{"compound": "Ir2La2Mg", "space_group": "P4/mbm", "method": "r²SCAN", "N_5d(E_F) of La in states/(eV·La atom)": 0.14, "N_4f(E_F) of La in states/(eV·La atom)": 0.014, "N_5d(E_F) of Ir in states/(eV·Ir atom)": 0.11}
{"compound": "Ag", "space_group": "Im-3m", "method": "r²SCAN", "N_4d(E_F) of Ag in states/(eV·Ag atom)": 0.036}
{"compound": "Ga3PdSc3", "space_group": "C2/m", "method": "r²SCAN", "N_3d(E_F) of Sc in states/(eV·Sc atom)": 0.71, "N_4d(E_F) of Pd in states/(eV·Pd atom)": 0.18, "N_4s(E_F) of Ga in states/(eV·Ga atom)": 0.015, "N_4p(E_F) of Ga in states/(eV·Ga atom)": 0.28}
{"compound": "Cu3P8Zr4", "space_group": "P-4m2", "method": "r²SCAN", "N_4d(E_F) of Zr in states/(eV·Zr atom)": 0.48, "N_3d(E_F) of Cu in states/(eV·Cu atom)": 0.062, "N_3p(E_F) of P in states/(eV·P atom)": 0.14}
{"compound": "Ti5Nb2Rh", "space_group": "Fmm2", "method": "r²SCAN", "N_3d(E_F) of Ti in states/(eV·Ti atom)": 1.18, "N_4d(E_F) of Nb in states/(eV·Nb atom)": 1.33, "N_4d(E_F) of Rh in states/(eV·Rh atom)": 0.35}
{"compound": "B6Co12Nd", "space_group": "R-3m", "method": "r²SCAN", "N_5d(E_F) of Nd in states/(eV·Nd atom)": 0.30, "N_3d(E_F) of Co in states/(eV·Co atom)": 0.69, "N_2p(E_F) of B in states/(eV·B atom)": 0.16}
{"compound": "B6Fe2Pa", "space_group": "Immm", "method": "r²SCAN", "N_6d(E_F) of Pa in states/(eV·Pa atom)": 0.39, "N_5f(E_F) of Pa in states/(eV·Pa atom)": 0.85, "N_3d(E_F) of Fe in states/(eV·Fe atom)": 0.56, "N_2p(E_F) of B in states/(eV·B atom)": 0.077}
{"compound": "AlClCu6O8", "space_group": "R-3m", "method": "r²SCAN", "N_3d(E_F) of Cu in states/(eV·Cu atom)": 0.12, "N_3p(E_F) of Al in states/(eV·Al atom)": 0.004, "N_3p(E_F) of Cl in states/(eV·Cl atom)": 0.006, "N_2p(E_F) of O in states/(eV·O atom)": 0.096}
{"compound": "Co2Ni3Pt2", "space_group": "C2/m", "method": "r²SCAN", "N_3d(E_F) of Co in states/(eV·Co atom)": 0.72, "N_3d(E_F) of Ni in states/(eV·Ni atom)": 0.82, "N_5d(E_F) of Pt in states/(eV·Pt atom)": 0.34}
{"compound": "CuAu7", "space_group": "Fm-3m", "method": "r²SCAN", "N_3d(E_F) of Cu in states/(eV·Cu atom)": 0.065, "N_5d(E_F) of Au in states/(eV·Au atom)": 0.087}
{"compound": "Ga2PtSc8", "space_group": "C2/m", "method": "r²SCAN", "N_3d(E_F) of Sc in states/(eV·Sc atom)": 0.96, "N_5d(E_F) of Pt in states/(eV·Pt atom)": 0.20, "N_4s(E_F) of Ga in states/(eV·Ga atom)": 0.010, "N_4p(E_F) of Ga in states/(eV·Ga atom)": 0.17}
{"compound": "La3Rh7Pt2", "space_group": "R-3m", "method": "r²SCAN", "N_5d(E_F) of La in states/(eV·La atom)": 0.26, "N_4f(E_F) of La in states/(eV·La atom)": 0.050, "N_4d(E_F) of Rh in states/(eV·Rh atom)": 0.82, "N_5d(E_F) of Pt in states/(eV·Pt atom)": 0.46}